ordered Ta₀.₂₅Nb₀.₇₅W₂ (space group Cm, No. 8) was studied in r²SCAN, where its volume equals 16.5 Å³/atom.

HgZn₂Se₂Te (space group P3m1, No. 156) was studied in HSE, where its volume equals 27.1 Å³/atom.

Mg2Zn3S4Se (space group I-4m2) was studied in r²SCAN, where its volume equals 21.4 Å³/atom.

CsK₂Br₃ (space group I4/mmm, No. 139) was studied in GGA-PBEsol, where its volume equals 39.7 Å³/atom.

Within r²SCAN+rVV10, Ni₂Ge₃O₈ (space group C2/m, No. 12) is found to have a volume of 10.0 Å³/atom.

HfZrSe₂Te₂ (space group Pm, No. 6) was studied in rVV10, where its volume equals 28.9 Å³/atom.

Within MACE-MPA-0 (machine-learned potential), BaMgSe₂O₈ (space group R3̄, No. 148) is found to have a volume of 14.6 Å³/atom.

CsHSe (space group R3m) was studied in LDA (remark: doubtful: it relaxed to a cell whose proportions differ from the given one's by over 8%), where its volume equals 29.2 Å³/atom.

Within GGA-PBEsol, Zr3C2N (space group P-3m1) is found to have a volume of 12.4 Å³/atom.

Within PET-OMAD-S (machine-learned potential), BaAg₂In₂ (space group P4/nmm, No. 129) is found to have a volume of 26.0 Å³/atom.

Within PET-MAD-S 1.6 (machine-learned potential), Ag₂InGaSe₂Te₂ (space group C2, No. 5) is found to have a volume of 29.3 Å³/atom.

Within GGA-PBEsol, Zr₃RuZn₂ (space group P3̄m1, No. 164) is found to have a volume of 17.5 Å³/atom.